First-principles data

At the r²SCAN+rVV10 level, the reaction As-As + H2O → As-OH + H-As of one molecule with one As-As bond in As2Se3 in the amorphous state (at one 2.55 Å bond picked as typical, with the attacked As bonded to 2 Se and 1 As, and the leaving As to 2 Se and 1 As at angles of 101° and 103° to the bond, with the molecule beside it, before it reacts) (remark: a learned potential made the glass) shows a net Bader charge of the arsenic atom under attack of 0.38 e, an AIM charge on the departing arsenic atom of 0.31 e, a Bader charge on the O atom of the molecule of -1.27 e and a Bader effective charge of the H atom that undergoes transfer of 0.62 e.